{"compound": "Ho4InS2", "space_group": "No. 63", "method": "r²SCAN+rVV10", "theoretical density [g/cm^3]": 8.23, "decomposition energy ΔE_d (compound minus competing phases) [meV atom⁻¹]": 0, "N(E_F) [per eV per atom]": 0.57}
{"compound": "Zn2Si2As3P", "space_group": "C2", "method": "derived from DFT (r²SCAN)", "r²SCAN bandgap before the G₀W₀ correction [eV]": 1.44}
{"compound": "Mg3MnTe4", "space_group": "No. 31", "method": "HSE", "calculated smallest direct gap [eV]": 3.23}
{"compound": "Mn2Fe7", "space_group": "No. 164", "method": "PBEsol+DMFT at 600 K with a fixed double counting, paramagnetic", "DMFT-calculated electronic gap of the paramagnet [eV]": 0.0, "maximum DMFT instantaneous local moment √⟨m_z²⟩ [μ_B]": 3.38, "maximum persistent local magnetic moment along one axis in the paramagnetic state (DMFT) [μ_B]": 3.08}
{"compound": "Fe3Zn5", "space_group": "No. 65", "method": "r²SCAN", "largest atom-resolved magnetic moment [μ_B]": 2.69, "μ_0M_s [T]": 0.83, "spin polarization ratio at the Fermi energy (absolute value) [%]": 12, "energy advantage of parallel spin alignment over the best alternative arrangement [meV per magnetic atom]": 33.3}
{"compound": "LaSnBi(130) surface", "space_group": "No. 63", "method": "r²SCAN", "vacuum work function [eV]": 3.73}
{"compound": "Pt5SiSb", "space_group": "No. 123", "method": "r²SCAN+rVV10", "V/N [A^3/atom]": 15.9}
{"compound": "Nb4O5", "space_group": "No. 65", "method": "r²SCAN", "net magnetization [Bohr magnetons per atom]": 0.00}
{"compound": "SrZr(PO4)2", "space_group": "P-1", "method": "r²SCAN", "V/N [A^3/atom]": 13.1}
{"compound": "YV6Sn6", "space_group": "No. 191", "method": "r²SCAN", "V/N [A^3/atom]": 18.4}
{"compound": "ScIn(100) surface", "space_group": "No. 123", "method": "r²SCAN", "vacuum work function [eV]": 4.05}
{"compound": "Fe2CuGe2", "space_group": "No. 51", "system": "compare: mixture", "method": "PBEsol against the same mixture relaxed again", "energy above the competing phase assemblage at the GGA-PBEsol level [meV atom⁻¹]": -97}